Calculated properties

- In-Ga-O in the amorphous phase (In:Ga at. ratio 1:5), Ga atom (neighbours O at 1.85, 1.86, 1.90 and 1.92 Å; H at 2.06 Å; nearest metal Ga at 3.00 Å; 2.06 Å from the defect) at an O vacancy holding two H (charge +1; as two H on metals; the missing O was bonded to 1 In and 3 Ga; nearest metals Ga at 2.1 Å, Ga at 2.3 Å, In at 2.3 Å, Ga at 2.9 Å and In at 3.6 Å): HSE06 on r2SCAN geometries (remark: a learned potential made the glass; the structure isn't a minimum in HSE06; this method's Ga and In couplings were 30 to 70% too small in two measured radicals; the isotropic part lacks core polarization; this form is never the stable one in HSE06) isotropic ⁶⁹Ga hyperfine coupling -121 MHz, principal ⁶⁹Ga hyperfine value (smallest in size) -101 MHz, principal ⁶⁹Ga hyperfine value (middle in size) -129 MHz, principal ⁶⁹Ga hyperfine value (largest in size) -133 MHz